Simulation summary

According to SCAN, Co2FeAl (Cmcm) has a net magnetic moment μ of 1.2 μB per atom. As measured, Co2FeAl (Fm-3m) has a saturation moment per atom of 1.38 μB.

At the HSE06 level, Pb2NiWO6 (lead nickel tungstate) (Fm-3m) (-1% uniaxial strain along [001]) shows a net magnetic moment μ of 0.2 μB per atom.

According to LDA, Co3PtTe4 (P2/m) has a net magnetic moment μ of 0.0 μB per atom.

At the r2SCAN level, CoPtNi (P3m1) shows a net magnetic moment μ of 1.0 μB per atom.

At the vdW-DF-cx level, NbVSe4 (P-6m2) (-0.8% biaxial strain in the (0001) plane) shows a net magnetic moment μ of 0.1 μB per atom.

At the r2SCAN level, Co4NbTi (F-43m) shows a net magnetic moment μ of 0.9 μB per atom.

According to WC, SnMnSe3 (R3) (+1% uniaxial strain along [0001]) has a net magnetic moment μ of 0.7 μB per atom.

According to BLYP, NbOsCo3Cu3 (P-4m2) has a net magnetic moment μ of 0.4 μB per atom.